Computed values

HgZn$_{3}$S$_{3}$Se (R3m), (11-20)-oriented surface, thickness t = 9.8 Å
functional: BEEF-vdW
calculated band gap: 1.57 eV

Ir$_{3}$Ge (I4/mcm), (101)-oriented surface, thickness t = 6.6 Å
functional: DFT-HSE06
calculated band gap: 0.00 eV

Sr2Pt3PdAl4 (P-4m2), neutral Pt-on-Al antisite (site 1 of 3), 30-atom cell, from the pure elements
functional: DFT-PBEsol
formation energy: 0.87 eV

Fe$_{6}$In$_{2}$SnPb$_{3}$ (Imm2)
functional: DFT-HSE06
remark: not the ground state
calculated band gap: 0.00 eV

Mn$_{4}$AlC$_{2}$As (P-6m2)
functional: DFT-r2SCAN
density of states within about 0.4 eV of the Fermi level: 0.405 states/eV per atom
spin polarisation near the Fermi level: -22.41 %
largest spin moment on one atom: 2.340 μB

La$_{4}$AuAg$_{2}$In (R-3m), Tl dopant on an In site (Tl$_{\mathrm{In}}$), 1 out of 4
functional: optPBE-vdW
density of states within about 0.4 eV of the Fermi level: 0.996 states/eV per atom

NiCu5 (Amm2), neutral Cu vacancy (site 3 of 5), 36-atom cell
functional: DFT-r2SCAN
density of states within about 0.4 eV of the Fermi level: 0.501 states/eV per atom

Sc$_{2}$SbSe (Pnma), (100)-oriented surface, thickness t = 16.9 Å
functional: SevenNet-0 (machine-learned potential)
surface energy: 0.99 J/m²

TlZnCl3 (C2/m), (001) surface, 19.4 Å film
functional: vdW-DF3-opt1
remark: doubtful: the cell may not be fully relaxed
calculated band gap: 3.99 eV

iron monoboride (Cmcm), Au dopant on a Fe site (Au$_{\mathrm{Fe}}$), 1 out of 12
functional: DFT-r2SCAN
lattice constant a: 2.970 Å
lattice constant b: 7.656 Å
lattice constant c: 2.954 Å
mean distance from the doped site to its 7 nearest neighbours: 2.300 Å
change in volume per atom: 4.196 %

HgPb$_{2}$Br$_{4}$ (C2/m), neutral Pb-site vacancy (V$_{\mathrm{Pb}}$), 35-atom simulation cell, with respect to the elemental phases
functional: DFT-HSE06
remark: doubtful: it includes the strain energy of another functional's geometry
formation energy: 1.47 eV

Hf$_{2}$RuSi$_{2}$ (C2/m), neutral Hf-site vacancy (V$_{\mathrm{Hf}}$) (15-fold site), 30-atom supercell
functional: optB88-vdW
density of states within about 0.4 eV of the Fermi level: 0.516 states/eV per atom

CuHgSI (Pna2$_{1}$)
functional: HSEsol
calculated band gap: 1.70 eV

Ti3VC2P2 (P3m1), Nb substituting for V, 1 in 4
functional: DFT-PBEsol
density of states within about 0.4 eV of the Fermi level: 0.448 states/eV per atom

Cu$_{21}$SiGe$_{2}$ (Immm)
functional: DFT-r2SCAN
mean distance from Ge to its 12 nearest neighbours: 2.565 Å

CsKCd$_{2}$Sb$_{2}$ (P-3m1), Ag dopant on a Cd site (Ag$_{\mathrm{Cd}}$), 1 out of 8
functional: r2SCAN+D4
remark: doubtful: the moment doesn't fit the electron count, so bands are partly filled on this k-mesh
calculated widest gap near the Fermi level: 0.284 eV
calculated gap between filled and empty levels: 0.000 eV